- ordered Mg0.25Cd0.75Te [Pmm2, #25], Ga replacing Cd (site 1 of 2), 1 in 12: MACE-MPA-0+D3(BJ) (machine-learned potential) substitutional energy 0.64 eV
- HfTaIr6 [Fm-3m, #225]: GGA-PBEsol heat of formation -0.76 eV/atom
- BiSO3F(010) slab [P21/m, #11], 14.2 Å film: HSE12+SOC electron affinity 3.75 eV
- Ba2BiNbO6 [R3, #146], neutral Nb self-interstitial, 30-atom cell: DD-RSH-CAM (remark: doubtful) total magnetic moment per cell 0.500 μ_B, highest spin moment of any atom 0.204 μ_B
- YbPt3 [Pm-3m]: GGA-PBEsol bulk modulus 193 GPa
- LaIrSbO [P4/nmm], (100) surface, 6.3 Å film: LDA vacuum work function 3.79 eV
- RaSnF6 [R-3, #148]: PET-MAD-S 1.6+D3(BJ) (machine-learned potential) min. optical phonon freq. at Γ (imag. as negative) 81.70 cm⁻¹
- CaSiF6 (calcium fluorosilicate) [R-3, #148], neutral Si vacancy defect, 32-atom cell: r²SCAN calculated widest band gap in the vicinity of the Fermi level 6.458 eV, calculated energy of the lowest unoccupied state relative to the highest occupied state 1.467 eV
- Fe2Co(10-10) slab [P-3m1, #164], 10.3 Å film: HSE vacuum work function 4.26 eV
- WMo8(100) slab [I4/mmm, #139], 9.4 Å film: optPBE-vdW (remark: doubtful: it includes the strain energy of another functional's geometry) surface energy per unit area 3.25 J/m²
- Sr2MgIn2(100) slab [P4/mbm, #127], 7.9 Å film: HISS vacuum work function 2.63 eV
- GeSi5 [P21/m], (010) surface, 7.7 Å film, hydrogen-capped: HSE03 calculated direct gap Eg,dir 1.677 eV